DFT results

| Formula | Space group | System | Theory | Remark | Result |
|---|---|---|---|---|---|
| Ca adatom on CaSi(010) (CrB prototype, Ca-terminated) | - | ideal bulk truncation, energetically most favorable termination | r2SCAN | not checked against measurements; uses lower magnetic states in which it wasn't relaxed | hTST prefactor for jumps in the [001] direction 3.7 THz; imaginary frequency of the transition state for diffusion along [001] (absolute value) 1.6 THz |
| the Al adatom on Al/Li-terminated L12 Al3Li(111) | - | top atoms shifted to the lowest form found in the cut's own cell | r2SCAN | not checked against measurements; its lowest form is Al on Li's site plus Li adatom; this form of the face wouldn't be stable in equilibrium | Vineyard hopping prefactor ν across [10-1] 14 THz; TS imaginary frequency, magnitude, across [10-1] 2.6 THz |
| the Si adatom on Si-terminated C40 NbSi2(10-10) | - | top atoms shifted to the lowest form found in the cut's own cell | r2SCAN | not checked against measurements | Vineyard hopping prefactor ν across [010] 2.1 THz; TS imaginary frequency, magnitude, across [010] 3.1 THz |
| iridium adatom on the Si termination of MnP-type IrSi(011) | - | ideal bulk truncation, energetically most favorable termination | r2SCAN | not checked against measurements; the perfect crystal would probably distort at 0 K; uses lower magnetic states in which it wasn't relaxed; the crystal distorts easily, so it may depend on the cell | Vineyard hopping prefactor ν across [100] 4.6 THz; TS imaginary frequency, magnitude, across [100] 1.4 THz |
| the Si adatom on Si-terminated MnP-type RhSi(001) | - | ideal cut, lowest-energy termination | r2SCAN | not checked against measurements; its lowest form is Si vacancy plus 2 × Si adatom; a lower form of the defect may exist; this ideal face wouldn't be stable in equilibrium | hTST prefactor for jumps in the [010] direction 31 THz; imaginary frequency of the transition state for diffusion along [010] (absolute value) 4.4 THz |
| IrAl | Pm-3m | Ir on Al's site paired with one Al vacancy | r2SCAN | not checked against measurements; an unusually small prefactor, for which the harmonic approximation is untested | ν_0 (Vineyard) 0.092 THz |
| the Ca adatom on Al-terminated I4/mmm Al4Ca(112) | - | ideal cut, lowest-energy termination | r2SCAN | not checked against measurements | hTST prefactor for jumps in the [-110] direction 3.6 THz; imaginary frequency of the transition state for diffusion along [-110] (absolute value) 1.4 THz |
| the Si adatom on Si-terminated MnP-type PdSi(011) | - | ideal cut, lowest-energy termination | r2SCAN | not checked against measurements; this ideal face wouldn't be stable in equilibrium | hTST prefactor for jumps in the [100] direction 18 THz; imaginary frequency of the transition state for diffusion along [100] (absolute value) 2.2 THz |